{"compound": "isolated Mo adatom on W(110) with 25% Mg in the top layer", "method": "r2SCAN+rVV10", "remark": "the added element's arrangement is assumed", "closest W separation at the energetically most favourable adsorption site [Å]": 2.48, "height h at the preferred adsorption site, above the top atom of the clean surface [Å]": 1.13, "Bader charge q in the most favorable site [e]": -0.41, "unsigned Hirshfeld spin moment of the adatom in its ground-state adsorption site [μB]": 0.00}